{"formula": "Zn2Pb2SeSTe2", "sg": "Pm, #6", "xc": "hybrid DFT (HSE06)", "remark": "without LO-TO splitting", "maximum zone-center phonon frequency (no LO-TO splitting) [1/cm]": 279}
{"formula": "Ti4CN", "sg": "Cmmm, #65", "xc": "DFT-LDA", "N(E) within ~0.4 eV of E_F [states/eV per atom]": 0.622}
{"formula": "β-SnTe", "case": "under uniaxial strain of +2% in the [110] direction", "xc": "DFT (PBEsol)", "computed E_g [eV]": 0.00, "experimental value": "unstrained SnTe (NaCl type, Fm-3m): band gap = 0.3 eV"}
{"formula": "Ba2ScAuO4", "sg": "P4/mmm", "xc": "MACE-MPA-0 (machine-learned potential)", "mean atomic volume [Å³ per atom]": 18.1}